With DFT-HSE06, we obtain for an Au-for-Pd substitution (Au_Pd) (site 1 of 2) in Ni3Ti-type TiPd₃ (with 2.78% gold) a density of states N(E) averaged over approximately E_F ± 0.4 eV of 0.305 states/eV per atom.